Simulation summary

At the PBEsol ΔSCF on r2SCAN+rVV10 geometries level, a C atom (bonded to 2 H, O and C; one of 5 alike) of intact adsorbed Ta(OEt)5 on hydroxylated α-Al2O3(0001) slab carrying 15.3 bridging OH groups per square nanometer of surface (adsorbate coverage of 0.73 per nm²) (remark: not checked against measurements) shows a core-level C 1s binding-energy shift (relative to C bonded to 2 H, O and C in gaseous Ta(OEt)5) of -0.99 eV.

According to LAK ΔSCF on r2SCAN geometries, a C atom (bonded to 6 Ti at 2.02 to 2.15 Å; 3.0 Å from the defect's centre; 2.1 Å into the electrode from the electrode's other outer plane) at interstitial F (4.1 Å into the electrode from the electrode's outer plane) in a stack of (001)-oriented monoclinic HfO2 between (001)-oriented Ti3AlC electrodes (remark: atoms' shifts narrowly missed their lab check; one small model of the interface; the stack's own moments are left out) has a C 1s BE shift vs. the same atom without the defect of 0.07 eV.

According to r2SCAN ΔSCF on r2SCAN+rVV10 geometries, a C atom (in CH3O3S; bonded to 3 H and S) of the adsorbed product of the step OH* + MeSO3H → O3SMe* + H2O on hydroxylated rutile SnO2(110), with 4.7 terminal OH and 4.7 bridging OH per nm² (coverage 0.78 per nm²) (remark: not checked against measurements; the product may have lower forms) has a shift in carbon 1s binding energy from that of carbon bonded to 3 H and S in methanesulphonic acid vapour of -1.45 eV, an initial-state part of the C 1s shift (relative to C bonded to 3 H and S in gaseous MeSO3H) of -0.40 eV and a final-state (screening) part of the C 1s shift (relative to C bonded to 3 H and S in gaseous MeSO3H) of -1.05 eV.

At the PBEsol ΔSCF on r2SCAN+rVV10 geometries level, a C atom (in C6H18N3Zr; bonded to 3 H and N; one of 6 alike) of the adsorbed product of the step Ge-H* + Zr(NMe2)4 → Ge-Zr(NMe2)3* + HNMe2 on Ge(100)-(2×1):H with H–Ge–Ge–H dimers (adsorbate coverage of 0.78 per nm²) (remark: not checked against measurements; the product may have lower forms) shows a C 1s XPS binding-energy shift referenced to the 8-atom mean for C bonded to 3 H and N in gaseous Zr[N(CH3)2]4 of 0.02 eV.

According to r2SCAN ΔSCF on r2SCAN+rVV10 geometries, a C atom (bonded to 3 H and N; C-N 1.44 Å) of intact adsorbed SiH(NMe2)3 on clean C54-TiSi2(001) (adsorbate coverage of 0.64 per nm²) (remark: not checked against measurements; the thin slab distorts; the surface is metastable, as it has a lower form) has an EB(C 1s) + Φ(adsorbate-free surface) − EB(C 1s, C bonded to 3 H and N in gas-phase SiH(NMe2)3) of -1.00 eV, an initial-state part of the C 1s shift (relative to C bonded to 3 H and N in gaseous SiH(NMe2)3, after adding the adsorbate-free surface's work function) of 1.31 eV and a final-state (screening) part of the C 1s shift (relative to C bonded to 3 H and N in gaseous SiH(NMe2)3, after adding the adsorbate-free surface's work function) of -2.31 eV.

According to r2SCAN ΔSCF on r2SCAN+rVV10 geometries, a C atom (in C3H8N; bonded to 3 H and N) of reacted Zr(NEtMe)4 (split into C9H24N3Zr (on O and Si) and C3H8N (on Si)) on dried amorphous SiO2 surface with strained, exposed Si and a free OH density of 1.4 nm⁻² (adsorbate coverage of 0.69 per nm²) (remark: not checked against measurements; one small patch, and a learned potential made the glass; the surface is metastable, as it has a lower form; other products may be lower) has a carbon 1s core-level binding-energy shift relative to gas-phase TEMAZ C bonded to 3 H and N, averaged over 4 atoms of -0.40 eV, an initial-state part of the C 1s shift (relative to C bonded to 3 H and N in gaseous Zr(NEtMe)4, a mean over 4 such atoms) of 0.04 eV and a final-state (screening) part of the C 1s shift (relative to C bonded to 3 H and N in gaseous Zr(NEtMe)4, a mean over 4 such atoms) of -0.44 eV.

According to HSE06 ΔSCF, a C atom (bonded to 1 C at 1.63 Å and 3 Si at 1.91 to 1.95 Å; bonded to the added C; 3.6 Å into the 4H-SiC from the interface) at C on Si's site (charge 0; 2.3 Å into the 4H-SiC from the interface) in a stack of nitrided SiO2/4H-SiC(11-20) (remark: atoms' shifts narrowly missed their lab check; one small model of the interface) has a C 1s BE shift vs. the same atom without the defect of 0.71 eV.

According to PBEsol ΔSCF on r2SCAN+rVV10 geometries, a C atom (bonded to 3 H and O) of intact adsorbed MeOH on AlN(0001), with three F for every four top Al atoms (coverage 1.00 per nm²) (remark: not checked against measurements; the slab has an unscreened polarization field; a bond of the surface opens) has a C 1s BE shift referenced to C with 3 H and one O as bonded neighbours in methanol vapour of 0.12 eV.

According to PBEsol ΔSCF on r2SCAN+rVV10 geometries, a C atom (in C5H7O2; bonded to 3 H and C; one of 2 alike) of reacted acetylacetone (enol) (split into C5H7O2 (on La) and H (on O)) on hydroxylated hexagonal La2O3(0001), with 10.0 OH per nm² (coverage 0.83 per nm²) (remark: not checked against measurements; one of several forms of this termination; the surface is metastable, as it has a lower form; other products may be lower; a little less sure, as it converged slowly) has a core-level C 1s binding-energy shift relative to C bonded to 3 H and C in gaseous Hacac, a mean over 2 such atoms of -1.98 eV.

According to HSE06 ΔSCF on r2SCAN+rVV10 geometries, a C atom (bonded to H, C and S; one of 2 alike) of intact adsorbed thiophene on bare anatase-phase TiO2 (101) substrate (adsorbate coverage of 0.86 per nm²) (remark: not checked against measurements) has a core-level C 1s binding-energy shift (relative to C bonded to H, C and S in gaseous thiophene) of -0.45 eV.

According to r2SCAN ΔSCF on r2SCAN+rVV10 geometries, a C atom (in C2H5Zn; bonded to 2 H, C and Zn) of the adsorbed product of the step ZnEt2 → ZnEt* + Et* on clean (110) surface of copper (adsorbate coverage of 0.93 per nm²) (remark: not checked against measurements; the product may have lower forms) has a core-level C 1s binding-energy shift (relative to C bonded to 2 H, C and Zn in gaseous ZnEt2, after adding the adsorbate-free surface's work function) of -2.02 eV, an initial-state part of the C 1s shift (relative to C bonded to 2 H, C and Zn in gaseous ZnEt2, after adding the adsorbate-free surface's work function) of 0.37 eV and a final-state (screening) part of the C 1s shift (relative to C bonded to 2 H, C and Zn in gaseous ZnEt2, after adding the adsorbate-free surface's work function) of -2.39 eV.

According to PBEsol ΔSCF on r2SCAN+rVV10 geometries, a C atom (bonded to 2 H, C and P) of intact adsorbed BuPO3H2 on hydroxylated (-111) surface of monoclinic ZrO2 with 4.5 bridging OH groups per nm² (adsorbate coverage of 0.75 per nm²) (remark: not checked against measurements; at best metastable, as a reacted form is lower) has a core-level C 1s binding-energy shift (relative to C bonded to 2 H, C and P in gaseous BuPO3H2) of -0.89 eV.